Computed values

## C7H5Br2NO2 in P-1, -1% uniaxial strain along [001]
HSE06+D3(BJ) results
remark: doubtful
mean electron mass: 5.05 m_e

## NaRbCsAs in P63mc, at 4 GPa
r2SCAN+D3(BJ)-ATM results
mean electron mass: 0.21 m_e

## GeS2 in I-42d
MS0 results
mean electron mass: 0.95 m_e

## InAl3P2SbAs in Cm, +2% biaxial strain in the (100) plane, other dimensions held
r²SCAN results
mean electron mass: 0.15 m_e

## SiO2 in P21
HSE06 results
mean electron mass: 0.57 m_e
observed: SiO2 (amorphous): electron mass 0.5 m_e (film, tunnelling effective mass, thermally grown thin oxide, Fowler-Nordheim tunnelling)

## Na5CuO2Te in P4/mmm, +1.2% shear strain between [100] and [001]
r²SCAN results
remark: doubtful: the cell may not be fully relaxed
mean electron mass: 0.62 m_e

## N-Nb2O5, -1.2% biaxial strain in the (001) plane
BEEF-vdW results
mean electron mass: 0.74 m_e
observed: Nb2O5 (α): electron mass 4 m_e (oxygen-deficient, n-type, Seebeck effect)

## ZnScInO4 in R3m
r²SCAN results
mean electron mass: 0.28 m_e

## C3F5AuClN in P21/m
rVV10 results
mean electron mass: 1.46 m_e

## YLaO3 in Imma, +2% biaxial strain in the (100) plane
mBJ results
remark: doubtful
mean electron mass: 4.45 m_e

## ZnBe4Se5 in I-4m2
HSE06 results
remark: doubtful
mean electron mass: 0.39 m_e

## Hg2Zn6S6TeSe in Imm2
AM05 results
mean electron mass: 0.11 m_e

## GaAl4N5 in I-4
r²SCAN results
remark: doubtful
mean electron mass: 0.38 m_e

## PbBaTe2 in P4/mmm
vdW-DF-C09 results
mean electron mass: 0.14 m_e

## C8H4N2S2 in P21/c, at 3 GPa
r2SCAN+D4 results
remark: doubtful
mean electron mass: 3.73 m_e

## C8H6Se2 in P21/c, at 3 GPa
rVV10 results
remark: doubtful: two programs disagree under rVV10
mean electron mass: 1.65 m_e

## CdS in P3m1
HSE06 results
mean electron mass: 0.17 m_e
observed: CdS (P63mc): electron mass 0.2 m_e (at Γ)

## C22H24S2 in P-1
HSE06+D3 results
mean electron mass: 4.16 m_e

## Rn in Fm-3m
HSE06+D3 results
mean electron mass: 0.37 m_e

## C6H3F3 in C2/c, at 4.5 GPa
r2SCAN+D4 results
mean electron mass: 2.94 m_e

## C14H8Se2 in P21/c, on the lattice of C14H8S2
r²SCAN results
mean electron mass: 1.93 m_e

## Al2B3P4As in R3m
PBEsol results
remark: doubtful: the gap is so narrow that the bands may be inverted
mean electron mass: 0.37 m_e

## GaAgSe2O8 in C2/m, +3.6% uniaxial strain along [001]
HSE06 results
mean electron mass: 0.43 m_e

## Cs2PdS2 in Immm
HLE17 results
mean electron mass: 1.67 m_e